SnPbSeS [C2] by LDA → formation energy -0.5 eV per atom
AgAu (11-20) surface [R-3m], 4.4 Å slab by PBEsol → calculated band gap 0.0 eV